Calculated properties

compound, symmetry, system, expt., theory, remark, result
MnFeAl2, "P4/mmm, no. 123", -, -, DFT-r2SCAN, doubtful: it relaxed to a cell whose proportions differ from the given one's by over 8%, formation energy -0.2 eV/atom
AgAlSe2, "P4_2/m, no. 84", -, -, DFT-PBEsol, -, lowest optical phonon at the zone centre (negative if imaginary) 28.31 cm⁻¹
LaPt3P, "P4mm, no. 99", -, "LaPt3P (antiperovskite-based tetragonal, P4/nmm): band gap = 0 eV (a metal, no gap)", DFT-HSE06, -, theoretical band gap 0.0 eV
K2SnWO6, "Fm-3m, no. 225", -, -, DFT (LDA), doubtful, electron effective mass 1.70 m_e
TaReS3Te, "P3m1, no. 156", -, -, DFT (LDA), -, magnetic moment 0.0 μB/atom
Sc3As2Se, Immm, -, -, DFT-r2SCAN, -, volume 20 Å³/atom
Zr2W2C3, "Imm2, no. 44", -, -, DFT-PBEsol, -, density of states within about 0.2 eV of the Fermi level 0.444 states/eV per atom; shear modulus (Hill average) 152.6 GPa; Young's modulus (Hill average) 383.0 GPa; Poisson's ratio (Hill average) 0.255; longitudinal speed of sound in a polycrystal 6.494 km/s; transverse speed of sound in a polycrystal 3.725 km/s
Ge5Si2C, "P3m1, no. 156", +1.5% uniaxial strain along [11-20], -, DFT-PBEsol, -, lowest optical phonon at the zone centre (negative if imaginary) 57.19 cm⁻¹
Li8Al, "I4/mmm, no. 139", -, -, SevenNet-l3i5 (machine-learned potential), doubtful: it relaxed to a cell whose proportions differ from the given one's by over 8%, volume 18 Å³/atom
CuAs3O8, "C2/m, no. 12", -, -, r2SCAN+rVV10, -, theoretical band gap 0.0 eV
Ba4SeTe3, "Cmmm, no. 65", +1.6% biaxial strain in the (001) plane, -, revM11, -, theoretical smallest direct gap 6.755 eV
Ba2SiGeO6, "Fm-3m, no. 225", -, -, MS0, -, electron effective mass 0.10 m_e
PtF4, "Fdd2, no. 43", -, -, DFT-r2SCAN, -, static dielectric constant 4
AlRu, "P4/mmm, no. 123", -, -, DFT (LDA), -, density of states within about 0.4 eV of the Fermi level 0.729 states/eV per atom
MgLaAg2, "R-3m, no. 166", -, -, DFT-r2SCAN, -, "resistivity times mean free path, ρλ (in the basal plane) 9.722 10⁻¹⁶ Ω m²; resistivity times mean free path, ρλ (along c) 18.96 10⁻¹⁶ Ω m²"
K2ZrBr5I, "I4mm, no. 107", -, -, DFT-PBEsol, doubtful, electron effective mass 1.29 m_e
BaAl2AgGe, I4mm, -, -, PET-MAD-S 1.6 (machine-learned potential), -, shear modulus (Hill average) 40.08 GPa; Young's modulus (Hill average) 97.41 GPa; elastic constant C11 106.7 GPa; elastic constant C12 31.12 GPa; elastic constant C13 37.82 GPa; elastic constant C33 87.04 GPa
Ca2PtAu, P4/mmm, -, -, DFT-HSE06, without LO-TO splitting, highest zone-center phonon 243 cm-1
Ga4NP2As, "Pmm2, no. 25", -, -, HISS+SOC, -, theoretical smallest direct gap 1.319 eV
SnSi5, "P3m1, no. 156", -, -, DFT-PBEsol, -, volume 22 Å³/atom
Cs2GeF4Br2, "I4/mmm, no. 139", -, -, HSE12s, -, bulk modulus 12 GPa
ScZn2SbS3O3, "P1, no. 1", -, -, SCAN+rVV10, -, theoretical band gap 1.3 eV
NbRuAs, "F-43m, no. 216", -, -, DFT-PBEsol, -, long-wavelength refractive index (mean over directions) 4.720; birefringence (extraordinary less ordinary index) 0.000
KNa2PO3S, Cm, -0.5% biaxial strain in the (001) plane, -, DFT-r2SCAN, -, static dielectric constant 6
Ag2InGaTe4, "I-42m, no. 121", -, -, vdW-DF2, -, formation energy -0.3 eV/atom
Cd4Zn2SeS3Te2, "C2, no. 5", -, -, revPBE0, -, theoretical band gap 2.1 eV
LiCu3, "Pm-3m, no. 221", +3.6% shear strain between [110] and [001], -, DFT-HSE06, -, theoretical band gap 0.0 eV
VGaRu2, P4/mmm, -, -, DFT-r2SCAN, -, lattice constant a 4.198 Å; lattice constant c 3.030 Å; density 10.04 g/cm³; mean distance to the nearest neighbour 2.589 Å
MgYAlSn2, "P3m1, no. 156", -, -, DFT-r2SCAN, -, density of states within about 0.2 eV of the Fermi level 0.155 states/eV per atom
TaTi4Al5, "P4/mmm, no. 123", -, -, SevenNet-0 (machine-learned potential), -, shear modulus (Hill average) 27.42 GPa; Young's modulus (Hill average) 76.77 GPa; elastic constant C11 152.3 GPa; elastic constant C12 111.5 GPa; elastic constant C13 116.3 GPa; elastic constant C33 158.9 GPa
AgAuS2, C2/m, -, -, PBEsol+D3, doubtful: it includes the strain energy of another functional's geometry, formation energy -0.1 eV/atom
Ca2SrI6, "P-62m, no. 189", -, -, DFT-PBEsol, without LO-TO splitting, highest zone-center phonon 146 cm-1